Simulation summary

PET-OMat-S (machine-learned potential) gives a (101)-oriented surface of Mg$_5$Au$_3$ in I4/mcm (11.9 Å thick film) a surface energy of 0.80 J/m².

r2SCAN meta-GGA predicts that the (010) surface of Cs2NaVO4 in P21/m (15.3 Å film) has a surface energy of 0.38 J/m².

MS-PBEl predicts that a (001)-oriented surface of Sr$_2$Au in Pnnm (11.2 Å thick film) (remark: doubtful: it includes the strain energy of another functional's geometry) has a surface energy of 0.49 J/m².

MS2 predicts that a (110)-oriented surface of chalcopyrite BeGeAs$_2$ (15.3 Å thick film) (remark: doubtful: it includes the strain energy of another functional's geometry) has a surface energy of 0.98 J/m².

HSE06 hybrid DFT gives a (100)-oriented surface of Sr$_2$NiO$_3$Cl in P4/nmm (3.8 Å thick film) (remark: doubtful: it includes the strain energy of another functional's geometry) a surface energy of 0.65 J/m².

r2SCAN meta-GGA gives the (110) surface of RbAgC2 in P4/mmm (18.9 Å film) a surface energy of 0.16 J/m².

SevenNet-0 (machine-learned potential) gives a (11$\bar{2}$0)-oriented surface of CuGeAsS in R3m (7.6 Å thick film) a surface energy of 0.36 J/m².

MACE-MPA-0 (machine-learned potential) gives a (110)-oriented surface of Ti$_4$RuPd in P4/mmm (4.3 Å thick film) a surface energy of 1.85 J/m².

r2SCAN meta-GGA gives a (001)-oriented surface of MgPd$_7$Sb$_2$As$_2$ in C2/m (15.0 Å thick film) a surface energy of 1.16 J/m².

r²SCAN+SOC gives a (010)-oriented surface of Zr$_2$RhAu$_6$ in C2/m (5.8 Å thick film) (remark: doubtful: it includes the strain energy of another functional's geometry) a surface energy of 1.63 J/m².

DFT-LDA gives the (11-20) surface of KCrOsO6 in P312 (5.1 Å film) (remark: not the ground state; doubtful: it includes the strain energy of another functional's geometry) a surface energy of 0.18 J/m².

DFT-LDA gives the (100) surface of Pb2SeTe in I41/amd (9.4 Å film) (remark: doubtful: it includes the strain energy of another functional's geometry) a surface energy of 0.34 J/m².

r2SCAN meta-GGA gives a (001)-oriented surface of ScAu$_2$Si in Cmcm (13.9 Å thick film) a surface energy of 1.44 J/m².

DFT (PBEsol) gives the (110) surface of V3AsN in Cmcm (5.9 Å film) a surface energy of 2.15 J/m².

rMS-RPBEl predicts that a (110)-oriented surface of YSc$_4$ in I4/mmm (4.7 Å thick film) (remark: doubtful: it includes the strain energy of another functional's geometry) has a surface energy of 1.03 J/m².

r2SCAN meta-GGA gives a (010)-oriented surface of Cd$_2$ZnWO$_6$ in P2$_1$/c (11.0 Å thick film) a surface energy of 0.91 J/m².